## Si [Fd-3m], lead replacing silicon at the Shockley partial of 90° character, Burgers vector 1/6⟨112⟩, line along ⟨110⟩, glide plane (111), core structure: glide set, with the double-period reconstruction, one defect per 15.4 Å of line
dielectric-dependent r²SCAN hybrid on r²SCAN geometries results
remark: the same calculation in r2SCAN missed its lab check
dislocation binding energy of the defect with charge 0, positive if attractive: 0.63 eV

## an isolated pair of neutral Si and Ir atoms, lowest electronic state found, head-on collision, by centre-of-mass energy
scalar-relativistic ωB97M-V results
remark: not checked against measurements; lacks spin-orbit coupling, which matters here
apsis of the collision at 1 eV: 1.618 Å
apsis of the collision at 3 eV: 1.566 Å
apsis of the collision at 10 eV: 1.445 Å
apsis of the collision at 30 eV: 1.269 Å
apsis of the collision at 100 eV: 1.032 Å
apsis of the collision at 300 eV: 0.804 Å

## hydrolytic cleavage of the gallium–arsenic bond of the GaAs model compound Ga(OH)2(H2O)-AsH2 by H2O in an aqueous medium, hydrolysis in pure water, 6 additional explicit water molecules
ωB97M-V/C-PCM//B3LYP-D4 results
remark: this method missed its lab check; the metal has fewer neighbors than in many solids, so may react far more easily than its film; the metal may hold too few waters; ωB97M-V's barriers on metals are below measured ones
activation free energy at 25 °C (largest rise from the reactants or any earlier minimum): 95.2 kJ mol⁻¹
log10 of the Eyring rate constant per bond (s⁻¹) in pure water at 25 °C: -3.9

## (101)-oriented α-cristobalite SiO2 with a single-silanol surface concentration of 4.9 × 10¹⁴ cm⁻², F atom (bonded to Si of the surface) of reacted XeF2 (split into FHOXe (with OH from the slab, with no bond to the surface) and F (on Si)), coverage 0.61 × 10¹⁴ cm⁻²
HSE06 ΔSCF on r²SCAN+rVV10 geometries results
remark: not checked against measurements; other products may be lower
F 1s binding energy shift relative to F bonded to Xe in gas-phase XeF2: 1.24 eV

## aqueous oxidation of the Si-H bond of Si(OSiH3)(SiH3)2-H (a cluster model of silicon's native oxide) by H2O2, 3 extra explicit H2O, [etchant] = 1 M, multistep oxidation pathway
r²SCAN-D4/SMD//B3LYP-D4 results
remark: this method missed its lab check
ΔG(separated reactants → reactant complex) at 25 °C: 29.8 kJ mol⁻¹
G(adduct intermediate) − G(separated reactants) at 25 °C: 64.9 kJ mol⁻¹
Gibbs free energy of TS2 (H–O formation, Si–H and O–O cleavage, H transfer) relative to the separated reactants at 25 °C: 75.2 kJ mol⁻¹
free energy of the product complex with respect to the isolated reactants at 25 °C: -417.8 kJ mol⁻¹

## beta-Si3N4, B-C pair (B_Si–C_Si), charge +1, spin 1, about Cs symmetry, nucleus: N with 1 B at 1.61 Å and 1 Si at 1.81 Å, with the most spin
HSE06 results
smallest-magnitude principal value of the ¹⁴N hyperfine tensor: -13.8 MHz
nitrogen-14 hyperfine interaction tensor eigenvalue with the middle absolute value: 45.4 MHz
¹⁴N hyperfine A-tensor eigenvalue with the largest absolute value: 47.3 MHz
core-polarization contribution to the ¹⁴N isotropic hyperfine coupling constant: -40.1 MHz

## aqueous reaction of H2SO4 with Si(NHSiH3)2(OH)–NHSiH3 (a molecular model of silicon nitride) to cleave the Si–N linkage, associative mechanism, not the lowest pathway located, 3 additional explicit waters, preformed etchant complex at 1 mol/L
LC-ωPBE-D3(BJ)/SMD//B3LYP-D4 results
remark: this method missed its lab check; ωB97M-V's Si-N barriers are far below those from measured etch rates
activation free energy at 25 °C (largest rise from the reactants or any earlier minimum): 24.5 kJ mol⁻¹

## CH2CHCH/Co(0001) adsorption system
optB88-vdW//rev-vdW-DF2 results
remark: the same calculation in rev-vdW-DF2 missed its lab check
ΔE_f [CH4(g)/H2(g) reference]: 2.57 eV